Computed values

crystal  system  method  remark  upper bound of the ALD temperature window, 50–400 °C scan [°C]
Pt(111) surface under thermal ALD of Pt with Pt(CH2CHCH2)2, O2 and H2 supplied in turn  doses: 10 Pa for 2 s then 100 Pa for 10 s then 100 Pa for 10 s, with 5 s purges  a mean-field microkinetic model on rev-vdW-DF2 (worse than guessing on published processes)  this model missed its lab check; the precursor already loosens a ligand as it lands; the model has no sink for the precursor's carbon, so any that stays limits growth; no sign that the precursor is stable; the precursor may go on decomposing, so the real window may end far lower; the film may be impure; near this end, growth that counts as self-limited may still rise with the dose  325
thermal ALD of Ru on Ru(10-11) from Ru(dmpd)2, then N2H4  doses: 10 Pa for 2 s then 100 Pa for 10 s, with 5 s purges, dmpd: 2,4-dimethylpentadienyl  a mean-field microkinetic model on rev-vdW-DF2 (worse than guessing on published processes)  this model missed its lab check; the model has no sink for the precursor's carbon, so any that stays limits growth; no sign that the precursor is stable; the precursor may go on decomposing, so the real window may end far lower; the film may be impure  400